{"formula": "cubic TaFeAs", "sg": "F-43m, no. 216", "xc": "HSE06", "calculated lowest direct bandgap [eV]": 2.56}
{"formula": "tetragonal HgZnCl4", "sg": "P-42c, no. 112", "xc": "DD-r²SCANH with spin-orbit coupling", "calculated band-gap energy [eV]": 5.2}
{"formula": "hexagonal Ba2AlGeF2", "sg": "P6_3/mmc, no. 194", "xc": "r²SCAN+rVV10, from the optical spectrum", "ωp,intra [eV]": 2.17}
{"formula": "TlAgCdSe2", "sg": "I-4m2", "xc": "HSE06", "calculated band-gap energy [eV]": 1.5}
{"formula": "rhombohedral TlCuSb2Te4", "sg": "R-3m, no. 166", "case": "temperature: 600", "xc": "PET-OMAD, anharmonic (SCPH), on a structure that the potential relaxed and DFT didn't", "static ω_min in the supercell (SCPH, ML potential, T = 600 K) [cm⁻¹]": 12, "SCPH static frequency of the lowest cell-doubling phonon at 600 K with an MLIP [cm⁻¹]": 12, "lowest static optical phonon frequency at Γ (SCPH, ML potential, 600 K) [cm⁻¹]": 28, "degree of anharmonicity at 600 K with zero-point vibrations included (SCPH, ML potential)": 0.53, "volume at 600 K from SCPH with a machine-learned potential [A^3/atom]": 29.43, "F_vib(600 K, SCPH, MLIP) [meV per atom]": -266.5}
{"formula": "MoPtSi", "sg": "Pnma", "xc": "r²SCAN", "magnetic moment per atom [μB/atom]": 0.0}
{"formula": "hexagonal YHSe", "sg": "P-6m2, no. 187", "xc": "r²SCAN", "cell volume per atom [A^3/atom]": 17}
{"formula": "monoclinic C3SeCl", "sg": "P2/c, no. 13", "xc": "r²SCAN+D4", "cell volume per atom [A^3/atom]": 18}